Task: estimate the r²SCAN result for the (010) surface of FeB-type YNi (4.1 Å film) (remark: doubtful).
Answer: electron work function 3.16 eV

Q: What does GGA-PBE give for a Va_S^{0} center (site 2 of 4) in HgZnSSe in P3m1, No. 156 (48-atom cell)?
A: The mean outward displacement of first-shell atoms from the defect site is -0.139 Å and the displacement d_max of the most displaced host atom is 1.707 Å.

Task: estimate the mBJ result for CdMg3S3Te in P3m1, No. 156.
Answer: computed largest gap near EF 2.184 eV and computed E_gap (HOMO-LUMO) 2.184 eV

Task: estimate the GGA-PBEsol result for the (110) surface of rock salt yttrium bismuthide (11.0 Å film).
Answer: average distance from each atom to its closest neighbor 3.075 Å, slab thickness between the outermost nuclei 9.296 Å and shortest interatomic distance d_min 2.998 Å

Task: estimate the GGA-PBE result for a N_Ge center in Si4GeC3 in P-43m, No. 215 (1 in 4).
Answer: energy of substitution -4.39 eV

Task: estimate the GGA-PBEsol result for WMoN2 in P3m1, No. 156.
Answer: DOS within ~0.2 eV of EF 0.640 states/eV per atom

Task: estimate the GGA-PBEsol result for the (100) surface of WRuO4 in Cmmm, No. 65 (13.5 Å film).
Answer: electron work function 5.67 eV

Task: estimate the MS2 result for the (0001) surface of hcp Cu in P63/mmc (10.3 Å film).
Answer: DOS within ~0.2 eV of EF 0.356 states/eV per atom